Simulation summary

bare Ru(0001), C atom (in C2H6N; bonded to 3 H and N; one of 4 alike) of the adsorbed product of the step Ti(NMe2)3* → Ti(NMe2)2* + NMe2* (earlier: Ti(NMe2)4 dissociates at its bond to NMe2), coverage 0.99 per nm² by RPBE ΔSCF on r2SCAN+rVV10 geometries (remark: not checked against measurements; the product may have lower forms) => core-level C 1s binding-energy shift (relative to C bonded to 3 H and N in gaseous Ti(NMe2)4, a mean over 8 such atoms, after adding the adsorbate-free surface's work function) -0.55 eV